Computed values

Mn substituting for Co (next to 4 Co and 4 Ir) in IrCo2Ga in F-43m (25% Mn) was studied in LDA, where its N(E) within ~0.4 eV of EF equals 0.910 states/eV per atom, its spin polarisation in the vicinity of the Fermi level equals -17.11 %, its cell spin magnetic moment equals 7.526 μ_B and its largest local spin magnetic moment μ_spin equals 2.894 μ_B.

Within HSE06, a neutral Mo interstitial in TaMoS2Se2 in P3m1 (36-atom cell, from the pure elements) (remark: doubtful: it includes the strain energy of another functional's geometry) is found to have an E_form of 2.9 eV.